Computed values

C6H12MnO14P2 (P-1) by r²SCAN+U+rVV10 → number of 3d electrons per manganese atom in filled states 5.1, barycentre of the filled part of the Mn 3d band referenced to the valence band edge E_v -1.79 eV, number of 1s electrons per hydrogen atom in filled states 0.4, barycentre of the filled part of the H 1s band referenced to the valence band edge E_v -7.40 eV, number of 2p electrons per carbon atom in filled states 2.3, barycentre of the filled part of the C 2p band referenced to the valence band edge E_v -5.45 eV
C8H3F2NO (P212121) by r²SCAN+rVV10 → number of 2p electrons per nitrogen atom in filled states 3.5, barycentre of the filled part of the N 2p band referenced to the valence band edge E_v -2.86 eV, number of 2p electrons per fluorine atom in filled states 5.2, barycentre of the filled part of the F 2p band referenced to the valence band edge E_v -5.98 eV
K2Pa2USe6 (C2/m) by r²SCAN+rVV10 → number of 3p electrons per potassium atom in filled states 6.0, occupied K 3p band center relative to the Fermi level -15.19 eV, number of 6d electrons per protactinium atom in filled states 2.4, number of 5f electrons per protactinium atom in filled states 1.9, occupied Pa 5f band center relative to the Fermi level -1.05 eV, number of 6d electrons per uranium atom in filled states 2.0
MnNiRhSn (F-43m) by DFT (r2SCAN) → number of 5s electrons per tin atom in filled states 1.4, occupied Sn 5s band center relative to the Fermi level -8.95 eV, number of 5p electrons per tin atom in filled states 3.1, occupied Sn 5p band center relative to the Fermi level -4.39 eV
Sc5TaN6 (C2/m) by DFT (r2SCAN) → number of 3d electrons per scandium atom in filled states 1.5, occupied Sc 3d band center relative to the Fermi level -4.16 eV, number of 5d electrons per tantalum atom in filled states 2.9, occupied Ta 5d band center relative to the Fermi level -5.04 eV, number of 2p electrons per nitrogen atom in filled states 4.2, occupied N 2p band center relative to the Fermi level -4.62 eV
BaEuSn (Pnma) by DFT (r2SCAN) → number of 5p electrons per barium atom in filled states 5.9, barycentre of the filled part of the Ba 5p band referenced to the valence band edge E_v -14.35 eV, number of 5d electrons per europium atom in filled states 1.5, barycentre of the filled part of the Eu 5d band referenced to the valence band edge E_v -2.05 eV, number of 4f electrons per europium atom in filled states 6.9, barycentre of the filled part of the Eu 4f band referenced to the valence band edge E_v -0.18 eV
IrGa3 (Imm2) by DFT (r2SCAN) → number of 5d electrons per iridium atom in filled states 8.0, occupied Ir 5d band center relative to the Fermi level -3.45 eV, number of 4s electrons per gallium atom in filled states 1.1, occupied Ga 4s band center relative to the Fermi level -6.70 eV, number of 4p electrons per gallium atom in filled states 2.0, occupied Ga 4p band center relative to the Fermi level -4.47 eV
Ba2In2Bi2Sb (C2/m) by r²SCAN+rVV10 → number of 5p electrons per barium atom in filled states 6.0, occupied Ba 5p band center relative to the Fermi level -13.95 eV, number of 5s electrons per indium atom in filled states 1.3, occupied In 5s band center relative to the Fermi level -5.04 eV, number of 5p electrons per indium atom in filled states 1.9, number of 6s electrons per bismuth atom in filled states 1.8